DFT results

NbPtCu4 [F-43m, no. 216] / DFT-r2SCAN / density of states at the Fermi level with spin-orbit coupling: 0.64 per eV per atom / cohesion energy calculated with SO coupling: 4.70 eV atom⁻¹
Ba3Ga8Sn3 [C2/m] / DFT-r2SCAN / density of states at the Fermi level with spin-orbit coupling: 0.33 per eV per atom
CuInSn [C2/m, no. 12] / DFT-r2SCAN / density of states at the Fermi level with spin-orbit coupling: 0.37 per eV per atom
Mg6PtAu12 [R-3] / DFT-r2SCAN / density of states at the Fermi level with spin-orbit coupling: 0.29 per eV per atom
CoRh6Pt2 [C2/m, no. 12] / DFT-r2SCAN / density of states at the Fermi level with spin-orbit coupling: 1.25 per eV per atom / cohesion energy calculated with SO coupling: 5.18 eV atom⁻¹
K3Sr3OsO8 [R-3m, no. 166] / DFT-r2SCAN / density of states at the Fermi level with spin-orbit coupling: 0.27 per eV per atom
LaHfFe10 [Pmmm, no. 47] / DFT-r2SCAN / density of states at the Fermi level with spin-orbit coupling: 0.67 per eV per atom / cohesion energy calculated with SO coupling: 4.59 eV atom⁻¹
Th3Bi2N2 [C2/m, no. 12] / r²SCAN+rVV10 / density of states at the Fermi level with spin-orbit coupling: 0.06 per eV per atom
Co3IrPt4 [Pmma] / DFT-r2SCAN / density of states at the Fermi level with spin-orbit coupling: 0.77 per eV per atom / cohesion energy calculated with SO coupling: 5.17 eV atom⁻¹
La3Ni2Pt7 [R-3m, no. 166] / DFT-r2SCAN / density of states at the Fermi level with spin-orbit coupling: 0.58 per eV per atom / cohesion energy calculated with SO coupling: 5.64 eV atom⁻¹
Sc2Rh3Ir3 [Pmmm, no. 47] / DFT-r2SCAN / density of states at the Fermi level with spin-orbit coupling: 1.00 per eV per atom / cohesion energy calculated with SO coupling: 6.02 eV atom⁻¹
TaCoRh [P63/mmc, no. 194] / DFT-r2SCAN / density of states at the Fermi level with spin-orbit coupling: 0.50 per eV per atom / cohesion energy calculated with SO coupling: 6.14 eV atom⁻¹
ZrPd3Au3 [P63/m, no. 176] / DFT-r2SCAN / density of states at the Fermi level with spin-orbit coupling: 0.41 per eV per atom
La3Pt4Ga2 [C2/m, no. 12] / DFT-r2SCAN / density of states at the Fermi level with spin-orbit coupling: 0.74 per eV per atom
HfCu12 [I4/mmm, no. 139] / DFT-r2SCAN / density of states at the Fermi level with spin-orbit coupling: 0.37 per eV per atom / cohesion energy calculated with SO coupling: 4.05 eV atom⁻¹
Th2RuSe [R-3m] / r²SCAN+rVV10 / density of states at the Fermi level with spin-orbit coupling: 0.27 per eV per atom
Pt8Al [I4/mmm, no. 139] / DFT-r2SCAN / density of states at the Fermi level with spin-orbit coupling: 0.96 per eV per atom / cohesion energy calculated with SO coupling: 5.30 eV atom⁻¹
ordered Y3BiTe0.5Se1.5 [C2/m, no. 12] / r²SCAN+rVV10 / density of states at the Fermi level with spin-orbit coupling: 0.37 per eV per atom
GdPdTl [P-62m, no. 189] / DFT-r2SCAN / density of states at the Fermi level with spin-orbit coupling: 0.53 per eV per atom
CaEuAu2Bi2 [P3m1, no. 156] / r²SCAN+rVV10 / density of states at the Fermi level with spin-orbit coupling: 0.10 per eV per atom
La2ZnTe [Cmcm, no. 63] / r²SCAN+rVV10 / density of states at the Fermi level with spin-orbit coupling: 0.65 per eV per atom
Zr2NiSb2 [P63/mmc, no. 194] / DFT-r2SCAN / density of states at the Fermi level with spin-orbit coupling: 0.22 per eV per atom
Ca2Ni3PdSb4 [P-4m2, no. 115] / DFT-r2SCAN / density of states at the Fermi level with spin-orbit coupling: 0.51 per eV per atom
Zr6GeBi2 [P-62m, no. 189] / DFT-r2SCAN / density of states at the Fermi level with spin-orbit coupling: 0.32 per eV per atom
Mg8Au2Ga [C2/m, no. 12] / DFT-r2SCAN / density of states at the Fermi level with spin-orbit coupling: 0.30 per eV per atom
BaCuBi [P63/mmc, no. 194] / r²SCAN+rVV10 / density of states at the Fermi level with spin-orbit coupling: 0.08 per eV per atom
Sr2Ni4Sb3As [P-4m2] / DFT-r2SCAN / density of states at the Fermi level with spin-orbit coupling: 0.58 per eV per atom
BaMg2AuSi [I4mm, no. 107] / DFT-r2SCAN / density of states at the Fermi level with spin-orbit coupling: 0.39 per eV per atom
EuPuF6 [Fm-3m] / DFT-r2SCAN / density of states at the Fermi level with spin-orbit coupling: 1.79 per eV per atom
TlAg3Br6Cl2 [C2/m, no. 12] / r²SCAN+rVV10 / density of states at the Fermi level with spin-orbit coupling: 0.73 per eV per atom
La2PtSi3 [Fmmm, no. 69] / DFT-r2SCAN / density of states at the Fermi level with spin-orbit coupling: 0.61 per eV per atom / cohesion energy calculated with SO coupling: 5.56 eV atom⁻¹
Hf4Mn3Rh [P2/m] / DFT-r2SCAN / density of states at the Fermi level with spin-orbit coupling: 0.75 per eV per atom / cohesion energy calculated with SO coupling: 5.13 eV atom⁻¹